Calculated properties

Task: estimate the r2SCAN+rVV10 result for the V(Bi)^0 defect in Au2 Bi2 Ca3 (Immm, no. 71).
Answer: change of the net moment by a vacancy 0.00 μB

Task: estimate the DFT-r2SCAN result for the V(Zn)^0 defect in Pr1 Rh2 Zn4 (I4/mmm, no. 139) (remark: 4f moments left out).
Answer: change of the net moment by a vacancy 0.00 μB

Q: What does DFT-r2SCAN give for the V(O)^0 defect in In1 Ni2 O6 Sb1 (R3, no. 146)?
A: The change of the net moment by a vacancy is 0.00 μB.

Q: What does DFT-r2SCAN give for a neutral S vacancy in LaZr4S8 (R-3m)?
A: The change of the net moment by a vacancy is 0.00 μB.

Task: estimate the DFT-HSE06 result for the V(O)^0 defect in O7 Sm2 Sn2 (Fd-3m, no. 227) (remark: 4f moments left out).
Answer: change of the net moment by a vacancy 0.00 μB

Q: What does DFT-r2SCAN give for the V(O)^0 defect in O8 Sr6 Zr1 (Fm-3m, no. 225)?
A: The change of the net moment by a vacancy is 0.00 μB.

Q: What does DFT-r2SCAN give for a neutral S vacancy in Pb2TeS (R-3m)?
A: The change of the net moment by a vacancy is 0.00 μB.

Q: What does DFT-r2SCAN give for a neutral N vacancy in hexagonal antiperovskite Ba3SbN (P63/mmc)?
A: The change of the net moment by a vacancy is 0.00 μB.

Task: estimate the DFT-r2SCAN result for the V(La)^0 defect in A-type La2O3.
Answer: change of the net moment by a vacancy 1 μB

Task: estimate the r2SCAN+rVV10 result for the V(Al)^0 defect in Al1 Ba3 Sb3 (Cmce, no. 64).
Answer: change of the net moment by a vacancy 0.00 μB

Q: What does DFT-PBEsol give for the V(Y)^0 defect in Rh3 Sn5 Y2 (Cmc21, no. 36)?
A: The change of the net moment by a vacancy is 0.00 μB.

Q: What does DFT-HSE06 give for the V(Se)^0 defect in Cs2 Se2 Zn1 (Ibam, no. 72)?
A: The change of the net moment by a vacancy is 0.00 μB.

Task: estimate the DFT-r2SCAN result for a neutral O vacancy in GdYO2 (P63/mmc).
Answer: change of the net moment by a vacancy 1.57 μB

Task: estimate the DFT-r2SCAN result for the V(Pb)^0 defect in tetragonal PbTiO3.
Answer: change of the net moment by a vacancy 0.00 μB

Q: What does r2SCAN+rVV10 give for the V(Te)^0 defect in Cd1 K2 Te2 (Ibam, no. 72)?
A: The change of the net moment by a vacancy is 0.00 μB.

Q: What does DFT-r2SCAN give for the V(O)^0 defect in Ga1 In1 O6 Zn3 (R3m, no. 160)?
A: The change of the net moment by a vacancy is 0.00 μB.